Calculated properties

With MVS, we obtain for the (101) GaRhSr surface (space group P4/nmm, no. 129) (7.5 Å thin film) a work function of 3.59 eV.
With r2SCAN-L, we obtain for Ti5RhPd4 (space group P4/mmm) a density of states within about 0.2 eV of the Fermi level of 1.274 states/eV per atom.
With AM05, we obtain for Rb_Ag[0] in AgKPRb (space group P2_1/m, no. 11) (vs. pure elements, 32 atoms/cell) (remark: doubtful: it includes the strain energy of another functional's geometry) a formation energy of 1.61 eV.
Calculations on Al_B in BCo2SiZr (space group I4mm, no. 107) (site fraction 1/5) with r²SCAN yield a lattice constant a of 3.651 Å, a lattice constant c of 9.118 Å, a mean distance from the doped site to its 5 nearest neighbours of 2.272 Å and a change in volume per atom of 3.916 %.
With HSE06, we obtain for the (110) Pt5Ti3 surface (space group P4/mmm, no. 123) (9.3 Å thin film) a calculated band gap of 0.00 eV.
With PBEsol, we obtain for the (110) CoPt4V5 surface (space group P4/mmm, no. 123) (7.5 Å thin film) a work function of 4.85 eV.
Calculations on Gd substituting for La in LaY5N6 (space group C2/m) (1 in 4) with HSE06 yield a calculated widest gap near the Fermi level of 0.998 eV, a calculated gap between filled and empty levels of 0.998 eV, a net spin moment of the cell of 7 μB and a largest spin moment on one atom of 6.970 μB.
Calculations on the (110) surface of ZrMnRh2 (space group Fm-3m) (6.6 Å film) with HSE06 yield a magnetic moment of 1.15 μB/atom.
Calculations on the (110) surface of TaNbWRu (space group F-43m) (9.0 Å film) with PBEsol yield a work function of 4.69 eV.
With PBEsol, we obtain for Ni substituting for Al in MoAl12 (space group Im-3) (2.08% Ni) a density of states within about 0.4 eV of the Fermi level of 0.410 states/eV per atom.
Calculations on a neutral Se vacancy (site 1 of 4) in In3GaTe2Se2 (space group P3m1) (48-atom cell) with r2SCAN0 (remark: doubtful) yield a calculated widest gap near the Fermi level of 0.524 eV and a calculated gap between filled and empty levels of 0.524 eV.
Calculations on Rb2LaBiSe4 (space group P2/m) with PBEsol yield a calculated widest gap near the Fermi level of 1.758 eV and a calculated gap between filled and empty levels of 1.758 eV.
With LDA, we obtain for the (010) Se6Sn5 surface (space group C2/m, no. 12) (6.1 Å thin film) (remark: doubtful: it includes the strain energy of another functional's geometry) a surface energy of 0.83 J/m2.
With r²SCAN, we obtain for a neutral Te vacancy (next to 2 Cd and 2 Hg) in MgCd2HgTe4 (space group Amm2) (32-atom cell, from the pure elements) a formation energy of 1.81 eV.
Calculations on the (110) GeTaTi2 surface (space group P4/mmm, no. 123) (4.7 Å thin film) with HSE12+SOC yield a work function of 4.63 eV.
Calculations on Ni_Pt[0] in Cu6NiPt (space group C2/m, no. 12) (32-atom host supercell) with r²SCAN yield a mean outward shift of the defect site's first shell of neighbours of -0.053 Å and a largest shift of a host atom of 0.064 Å.